With HSE06 on r2SCAN geometries, we obtain for an O atom (neighbours Zn at 1.90 Å (which has 4 O), Zn at 1.92 Å (3 O), Zn at 2.13 Å (5 O), Zn at 2.16 Å (5 O); 3.42 Å from the defect) at an O vacancy (charge +1; the missing O was bonded to 1 In and 3 Zn; nearest metals Zn at 1.8 Å, Zn at 2.0 Å, Zn at 2.4 Å, In at 2.6 Å and Zn at 3.1 Å) in a-InZnO (In:Zn = 1:3) (remark: a learned potential made the glass; it may ionize in a larger cell; this form is never the stable one in HSE06) a net s spin on the atom (in its PAW sphere) of 0.003 electrons and a net p spin on the atom (in its PAW sphere) of 0.032 electrons.
Calculations on the HBr* → Br* + H* step on silicon-terminated C54-TiSi2(111) with harmonic transition-state theory on r2SCAN+rVV10//rev-vdW-DF2 (remark: the same calculation in rev-vdW-DF2 missed its lab check on barriers; the saddle is mainly another motion than the bond's breaking) yield a log10 of the forward rate constant in s⁻¹ (200 °C) of 12.2, a log10 of the forward rate constant in s⁻¹ (300 °C) of 12.2, a log10 of the forward rate constant in s⁻¹ (400 °C) of 12.1, a log10 of the backward rate constant in s⁻¹ (300 °C, per site at unit coverages) of 2.1 and a log10 of the reaction probability per collision from the gas (300 °C) of -0.4.
Calculations on the gas-phase reaction GeH3(NMe2) → GeH2 + HNMe2 with PBE0-D3(BJ) (remark: not checked against measurements) yield an activation enthalpy at 298 K (one step) of 204.9 kJ/mol and an activation entropy at 298 K and 1 bar (one step) of 2 J/(mol K).
With ωB97X-D3(BJ), we obtain for the reactant complex of the gas-phase reaction Hf(CH3O)3Cp + HOSiH2OSiH2OH → Hf(OSiH2OSiH2OH)(CH3O)3 + CpH (singlet; path: direct proton transfer from the second OH; second reactant: a molecular model of a pair of neighbouring silanols; surface modeled: silica) a Hf-C distance (bond that the reaction breaks) of 2.52 Å, a Hf-C Mayer bond order (bond that the reaction breaks) of 1.69, a H-O distance (shorter bond that the reaction breaks) of 0.96 Å, a H-O Mayer bond order (shorter bond that the reaction breaks) of 0.91, a H-O distance (longer bond that the reaction breaks) of 0.97 Å and a H-O Mayer bond order (longer bond that the reaction breaks) of 0.89.
Calculations on a Ga atom (bonded to 3 C, and to Si of the surface) of intact adsorbed GaMe3 on pristine p(2×2)-reconstructed Si(100) with buckled dimers (coverage = 0.85/nm2) with r2SCAN ΔSCF on r2SCAN+rVV10 geometries (remark: its lab check passed, but had no case like this; its calibration, in a metal, may not carry over; at best metastable, as a reacted form is lower) yield a core-level Ga 2p3/2 binding energy (from the vacuum level of the adsorbate-free surface, calibrated to one measured line) of 1120.14 eV.
With HSE06 on r2SCAN geometries, we obtain for a Ga atom (bonded to 5 O at 1.89 to 1.97 Å) (the higher in coupling of 2 such) in amorphous Ga-Zn oxide (Ga:Zn = 5:1) (defect-free, quenched sample 1) (remark: such values missed their lab check; a learned potential made the glass) a quadrupole coupling C_Q of ⁷¹Ga of 14.0 MHz.
Calculations on outward diffusion of N at the Si-terminated MnP-type RhSi(011) surface (axes b < a < c, 1.3 N atoms/nm², from its most stable site 2.15 to 4.3 Å deep to that up to 2.15 Å deep) with BEEF-vdW + harmonic transition-state theory on rescaled rev-vdW-DF2 geometries and vibrations (remark: not checked against measurements; a whole plane shifted sideways, so it may depend on the slab's size) yield a log10 of the rate constant in s⁻¹ (200 °C) of 2.5, a log10 of the rate constant in s⁻¹ (300 °C) of 4.4 and a log10 of the rate constant in s⁻¹ (400 °C) of 5.7.
Calculations on a free-standing (011) film of 6 cation layers cut from polar orthorhombic (Pca21) HfO2 (polar axis c, bare) with HSE06 on r2SCAN+rVV10 geometries (remark: not checked against measurements; it may have no barrier to the lower form; only metastable) yield a vacuum level at the polarization's positive face minus that at its negative face of -1.40 eV.
With r2SCAN+rVV10, we obtain for BuNH2 adsorbed on α-cristobalite SiO2(101) with 4.9 single silanols per nm² (coverage 0.61 per nm², intact) a shortest hydrogen bond (O-H···N, from the surface's H to the acceptor) of 1.50 Å and a largest change in C-N bond length on adsorption of 0.017 Å.
With r²SCAN, we obtain for glide on (110) with slip vector 1/2[1-11] in MoSi2 [I4/mmm, tetragonal] (2.20 Å between the planes across the cut, 3% out-of-plane compressive strain, constant-stress enthalpy including the work done against the normal load) (remark: not checked against measurements) a unstable stacking fault energy (also relaxed sideways) of 2356 mJ/m² and a fraction of the slip at the energy's maximum (also relaxed sideways) of 0.28.
With PBE0-D3(BJ)//ωB97X-D3(BJ), we obtain for gaseous NiOF (name: fluorooxonickel) (remark: the doublet is spin-contaminated, so the true gap may differ much) an electronic energy of the doublet relative to the quartet of 0.37 eV.
Calculations on the reaction H(g) + SiH2Cl* → SiH2* + HCl(g) (abstraction by a radical) at a surface C atom at a step's edge on otherwise H-covered 4H-SiC(0001) with bilayer steps (a neighbouring C bears H, 2.62 nm² cell) with ωB97M-V//r2SCAN+rVV10 (remark: not checked against measurements; other bonds change too) yield a reaction energy (from the separated reactants to the separated products) of -0.04 eV.